Calculated properties

Formula & Symmetry & System & Theory & Remark & Result \\
\hline
rhombohedral CdPbTe2 (11-20) surface & R-3m & 8.8 Å film & GGA-PBE & doubtful: it includes the strain energy of another functional's geometry & surface energy per unit area 0.12 J/m² \\
rhombohedral S3Sb2 & R-3m & free-standing 2D crystal, 3 layers & PBEsol+D3(BJ) & - & electron band mass 0.15 m₀ \\